When YSnF7 in P21/c is calculated with r2SCAN, the heat of formation is -3.52 eV/atom. When InGaS3 in P-3m1 is calculated with r²SCAN+rVV10, the heat of formation is -0.77 eV/atom.